Calculated properties

Cu10AlIn in P-62m, -2% biaxial strain in the (0001) plane by r2SCAN meta-GGA -> near-Fermi-level density of states (DOS, window half-width ≈ 0.4 eV) 0.267 states/eV per atom, elastic strain energy 10.15 meV/atom, mean biaxial stress (tension positive) -6.809 GPa